DFT results

| Formula | Method | Remark | Result |
|---|---|---|---|
| Al0.5Ga0.5N/Al0.1875Ga0.8125N on AlN(0001) | HSE06 with spin–orbit coupling | - | electron barrier from the first layer into the second -0.383 eV; computed first layer's gap 4.367 eV; computed second layer's gap 3.693 eV |
| In0.125Ga0.875As0.25P0.75/Al0.6875Ga0.3125As on GaAs(001) | HSE06 with spin–orbit coupling | - | electron barrier from the first layer into the second 0.021 eV; hole barrier from the first layer into the second 0.134 eV; computed first layer's gap 1.799 eV; computed second layer's gap 1.954 eV |
| Hg₀.₅₆₂₅Zn₀.₄₃₇₅S/MgS heterostructure, (001) orientation, at the in-plane lattice constant of ZnS₀.₀₆₂₅Se₀.₉₃₇₅ | HSE06 with spin–orbit coupling | - | electron barrier from the first layer into the second 1.789 eV; hole barrier from the first layer into the second 1.361 eV; computed first layer's gap 1.395 eV; computed second layer's gap 4.545 eV |
| Mg0.125Cd0.125Zn0.75O/Mg0.3125Zn0.6875O on ZnO(0001) | HSE06 with spin–orbit coupling | - | electron barrier from the first layer into the second 0.576 eV; computed first layer's gap 2.399 eV; computed second layer's gap 3.149 eV |
| Ba₀.₅Ca₀.₅SnO₃/BiGa₀.₅Lu₀.₅O₃ heterostructure, (001) orientation, at the in-plane lattice constant of PbZrO₃ | a dielectric-dependent hybrid with spin–orbit coupling | this method failed a lab check: barrier for electrons | electron barrier from the first layer into the second 1.288 eV |
| GaAs₀.₅₆₂₅P₀.₄₃₇₅/GaAs heterostructure, (001) orientation, at the in-plane lattice constant of GaAs | HSE06 with spin–orbit coupling | - | electron barrier from the first layer into the second -0.246 eV; hole barrier from the first layer into the second -0.122 eV; computed first layer's gap 1.672 eV; computed second layer's gap 1.304 eV |
| Sr0.5Pb0.5SnO3/SrHfO3 on LaAl0.5Y0.5O3(001) | a dielectric-dependent hybrid with spin–orbit coupling | this method failed a lab check: barrier for electrons | electron barrier from the first layer into the second 2.049 eV |
| InAs/Al₀.₃₇₅Ga₀.₆₂₅Sb heterostructure, (110) orientation, at the in-plane lattice constant of InAs | HSE06 with spin–orbit coupling | - | electron barrier from the first layer into the second 1.211 eV; hole barrier from the first layer into the second -0.499 eV; computed first layer's gap 0.300 eV; computed second layer's gap 1.012 eV |